Simulation summary

When an ordered monolayer of the thiol C6H6S (R-SH → RS* + ½ H2, R = phenyl) on bare Cu(100) surface (surface density 3.94 molecules per nm², 2 in each cell) is calculated with r2SCAN+rVV10 on rev-vdW-DF2 geometries (remark: this kind of calculation missed its lab check; without the metal adatoms that real thiolates bind; such changes were mostly too negative), the work function shift ΔΦ on coating is -1.50 eV.
We ran a collision-limit estimate on PBE0-D3(BJ) on the gas-phase reaction Cu(dmamp) → Cu + dmamp (dmamp: 1-dimethylamino-2-methyl-2-propoxo) (remark: not checked against measurements) and found that its log10 of an upper bound on the high-pressure rate constant in s⁻¹ at 200 °C is -12.1, its log10 of an upper bound on the high-pressure rate constant in s⁻¹ at 300 °C is -7.0 and its log10 of an upper bound on the high-pressure rate constant in s⁻¹ at 400 °C is -3.3.
We ran HSE06-D3//r2SCAN+rVV10 on atomic Cl adsorbed on fluorinated α-Al2O3(0001), with 5.1 terminal F and 5.1 bridging F per nm² (coverage 0.73 per nm²) (remark: not checked against measurements) and found that its adsorption energy (negative if bound) is -0.42 eV and its adsorption energy relative to ½ Cl2 is 0.90 eV.
We ran DFT (r2SCAN) on an In atom (bonded to 6 O; 3.77 Å from the defect) at an O vacancy (charge +2; the missing O was bonded to 4 In; nearest metals In at 2.2 Å, In at 2.5 Å, In at 2.9 Å, In at 3.0 Å and In at 3.6 Å) in In2O3 in the amorphous phase (remark: such values missed their lab check, which had only other elements; a learned potential made the glass) and found that its ¹¹⁵In nuclear quadrupole coupling constant (C_Q) is 143 MHz and its asymmetry ηQ of the quadrupole coupling tensor is 0.34.
We ran ωB97M-V/SMD//B3LYP-D4 on the aqueous cleavage of the Ga-O bond of [Ga(OH)3-OSi(OH)3]⁻ (a cluster model of a silicate of Ga) by HF with H3O⁺ (3 further explicit waters, etchant at 1 mol/L, its parts already together, a path on which the metal first binds the new group) (remark: this method missed its lab check; includes the metal's uptake of water; the metal may hold too few waters; forms with a further bridge, which can be much lower, were left out) and found that its G_rel of the reactant complex (RC) at 25 °C, with the infinitely separated reactants set to zero is -42.9 kJ/mol, its ΔG‡(TS1) vs. separated reactants (Ga–F formation, 25 °C) is -18.4 kJ/mol, its Gibbs energy change at 25 °C from the separated reactants to the first intermediate (bond uncleaved, metal bearing a new group other than water) is -62.0 kJ/mol, its relative free energy of the second transition structure (H transfer) at 25 °C, with the sum of the isolated reactants set to zero is -46.9 kJ/mol, its second-intermediate free energy referenced to the free reactants (bond not yet broken, entering group other than water bonded to the metal, 25 °C) is -49.0 kJ/mol and its Gibbs energy ΔG of the Ga–O bond-breaking transition state TS3 at 25 °C referenced to infinitely separated reactants is -34.0 kJ/mol.
When an O atom (neighbours Ga at 1.82 Å (which has 4 O), Zn at 1.91 Å (4 O), In at 2.27 Å (6 O); 1.47 Å from the defect) at an O vacancy (charge +2; the missing O was bonded to 1 In and 2 Ga; nearest metals Ga at 1.9 Å, Ga at 2.2 Å, In at 2.3 Å, Zn at 2.8 Å and Zn at 2.9 Å) in InGaZnO4 in the amorphous phase is calculated with HSE06 ΔSCF on r2SCAN geometries (remark: not checked against measurements; a learned potential made the glass; without the cell's charged background, about 0.2 eV higher per unit of positive charge), the ΔEB(O 1s) with respect to the pristine-film O average is 0.40 eV.
We ran PBEsol + Landauer transport on the Σ15 (5-12)[11-2] symmetric tilt grain boundary in bcc W (remark: the same calculation in r2SCAN missed its lab check) and found that its RA product is 1.27 fΩ m², its mean electron reflection probability is 54.5 % and its Landauer conductance per unit area is 0.4289 ×10¹⁵ S/m².
We ran PBE0-D3(BJ)//ωB97X-D3(BJ) on the homogeneous gas reaction MoO2I2 + H2 → Mo(OH)2I2 (addition route) (remark: not checked against measurements) and found that its heat of reaction ΔH at 298 K is -8.0 kJ/mol.
We ran optB88-vdW//rev-vdW-DF2 on decomposition of surface-bound CH3C(C)C(CH2)CH3 to CH3C(C)C(CH)CH3* and H* on Ru/Si-terminated CsCl-type RuSi (110) (remark: the same calculation in rev-vdW-DF2 missed its lab check) and found that its Ea from the adsorbed reactant is 0.86 eV.
We ran LAK on substitutional Si at the Al site in an amorphous Al2O3 stack between W(110) electrodes with 6.2 extra O/nm² (interface 1, a-Al2O3 side, 3.1 Å from the electrode's surface plane, site bonded to 4 O, 8.8×10¹³ /cm²) (remark: one site in one model; unstable Bader basins) and found that its defect-to-electrode electron transfer (Bader charge analysis) is 0.51 and its atoms-in-molecules (AIM) net charge on the silicon atom is 3.36 e.
When the gas-phase formation of Al(C2H5)F2 and Al(C2H5)2F from AlF3 and Al(C2H5)3 via ligand exchange is calculated with ωB97X-D3(BJ), the r_Al–C (new bond in product 1) is 1.93 angstrom, the Al–C Mayer bond order in the first product (new bond) is 1.09, the q_Hirshfeld(Al) in product 1 is 0.72 e, the interatomic distance R(Al-F) of the newly created bond in the second product is 1.67 angstrom, the MBO of the newly formed Al–F bond in product 2 is 1.06 and the Hirshfeld partial charge q(Al) in the second product is 0.63 e.
We ran HSE06-D3(BJ) on r2SCAN+rVV10 geometries on a single HCl molecule on a suspended graphene membrane with a nanopore left by one missing six-membered ring and 6 nitrogen atoms replacing the rim carbons (remark: r2SCAN+rVV10 missed its lab check on the few such cases measured; partly strain, at r2SCAN+rVV10's lattice constant) and found that its transition-state energy ETS for crossing the membrane, relative to the free gas is 0.65 eV and its through-plane migration barrier (physisorbed state → TS) is 1.14 eV.
When gaseous MoCl2(OH)⁺ (triplet, cation of: dichloro(hydroxo)molybdenum) is calculated with PBE0-D3(BJ)//ωB97X-D3(BJ) (remark: the singlet is spin-contaminated, so the true gap is probably about twice this), the electronic energy difference (singlet minus triplet) is 0.29 eV.
When isolated Li atom on a suspended pristine 1T-TiS2 monolayer is calculated with r2SCAN+rVV10 (remark: not checked against measurements), the out-of-plane migration barrier through the layer from the landing site is 3.28 eV.
We ran transition-state theory on optB88-vdW//r2SCAN+rVV10 on the reaction O-[C4H12NSi]* + Hf(MeCp)2Me2 → O-Hf(MeCp)2Me* + [C4H12NSi]Me (Hf(MeCp)2Me2 = dimethylbis(methylcyclopentadienyl)hafnium) at a full inhibitor layer of bis(dimethylamino)dimethylsilane (bound by SiMe2(NMe2)2 + H* → SiC4H12N* + C2H7N; 2.1 per nm²) on a-SiO2 with an OH site density of 4.1 sites/nm² (1.45 nm² surface unit cell, gas-phase pressure of 10 Pa) (remark: not checked against measurements; a higher saddle may lie on the way; from a constrained structure, not a true saddle; one patch of a glass that a learned potential made; the slab has a lower form; with estimated vibrations) and found that its log10 k_fwd (k_fwd in s⁻¹, adsorbed reactant) at 250 °C is -16.0.
We ran r2SCAN+rVV10 with HSE06 band edges on a Ta-on-W substitution in 2H-WSe2 in P63/mmc (under the most favourable growth conditions for the dopant, Δμ_Ta = -2.34 eV and Δμ_W = -1.37 eV relative to the elemental phases) (remark: not checked against measurements) and found that its E_form at the VBM (q = -1) is 0.36 eV and its ΔHf (EF = E_VBM + Eg/2) is -0.39 eV.
When the elementary step CCHCH2CCCH2CHC* + O* → CCHCH2CCCHCHC* + OH* on Ir(211) is calculated with harmonic transition-state theory on RPBE//rev-vdW-DF2, the 200 °C forward rate constant per site at unit coverages, log10(k/s⁻¹) is 2.2, the 300 °C forward rate constant per site at unit coverages, log10(k/s⁻¹) is 4.1, the 400 °C forward rate constant per site at unit coverages, log10(k/s⁻¹) is 5.4 and the common logarithm of the rate constant of the back reaction in s⁻¹ per site, at 300 °C and unit coverages is -0.4.
We ran ωB97M-V//ωB97X-D3(BJ) on the gas-phase dissociation Ta(O)Me3⁺ → TaMe3 + O⁺ (remark: not checked against measurements; a ground state's spin is unsure; spin-contaminated) and found that its ΔE of dissociation at 0 K is 12.71 eV.
We ran LDA on r2SCAN+rVV10 geometries on a shorted capacitor of wurtzite Al0.67Sc0.33N (0001) between Al(111) electrodes (8 cation planes thick, ordered alloy with zigzag chains of the rarer cation, fcc Al strained to fit the film, abrupt single-domain model, with 2/3 N added for each outermost cation at its top interface, polarized away from the top interface) (remark: not checked against measurements; an electrode reconstructed) and found that its out-of-plane electric field in the film (negative when opposite to the polarization) is 0.4 MV/cm.
We ran ωB97X-D3(BJ) on gaseous Zr(vinyl)Cl3⁻ (doublet, anion of: trichloro(vinyl)zirconium) and found that its Hirshfeld charge q(Zr) is 0.41 e, its vinyl ligand charge (Hirshfeld) is -0.40 e, its minimum Hirshfeld charge on a single Cl atom is -0.34 e, its highest net charge on an individual chlorine atom from Hirshfeld population analysis is -0.32 e, its Hirshfeld spin population on the Zr atom is 0.76 and its Hirshfeld spin on the vinyl (C2H3) fragment is 0.13.
We ran r2SCAN-D4//PBE0-D3(BJ) on the gas-phase reaction SiH(NMe2)3 + H2O → Si(NMe2)3(OH) + H2 (remark: not checked against measurements; the barrier from the reactants' complex may be much higher) and found that its Δ‡H (one step, 298 K, from separated reactants) is 127.7 kJ/mol.
When gaseous SiH2ClI⁺ (doublet, cation of: chloroiodosilane) is calculated with ωB97X-D3(BJ), the Hirshfeld charge q(Si) is 0.45 e, the charge on each hydrogen atom by Hirshfeld partitioning is -0.01 e, the Hirshfeld charge q(Cl) is 0.04 e, the Hirshfeld charge q(I) is 0.53 e, the Hirshfeld spin population on the Si atom is 0.01 and the Hirshfeld atomic spin population of each H is 0.00.
We ran ωB97X-D3(BJ) on gaseous P(OEt)2 (name: diethoxophosphorus) and found that its distance between the central P atom and a coordinating O atom is 1.630 angstrom and its angle subtended at P by two O atoms is 103 degrees.
When interstitial Al in diamond cubic Si in Fd-3m (charge +1) is calculated with hybrid DFT (HSE06) (remark: from a small supercell, whose images affect the defect strongly), the on-site IFC of Al (isotropic) is 8.1 eV/Å².